Computed values

Crystal	Space group	System	Functional	Remark	Result
PbAt2	-	sheet, bilayer, 180° twist, At above subsurface At	TPSS	-	electron affinity 3.83 eV
Pb2CdSnS4	P2/m	-	r²SCAN	-	mean distance from S to its 6 nearest neighbours 2.903 Å
tetragonal intermetallic MgTaAu2	P4/mmm	-	MACE-MPA-0 (machine-learned potential)	-	energy of formation -0.27 eV per atom
orthorhombic intermetallic LaCuAu2	Cmcm	-	GGA-PBEsol	-	volume 20.7 Å³ per atom
Y3PAs2	I4/mmm	-	HSE	-	volume 24.0 Å³ per atom
trigonal BaSi2	-	-	GGA-PBEsol	-	density of states within about 0.4 eV of the Fermi level 0.374 states/eV per atom
cubic intermetallic WRu2In	Fm-3m	-	HSE12s	-	theoretical band gap 0.00 eV
tetragonal intermetallic LiMgYAg	I-4m2	(3+3) SL	r2SCAN-L	doubtful: it includes the strain energy of another functional's geometry	energy of formation -0.08 eV per atom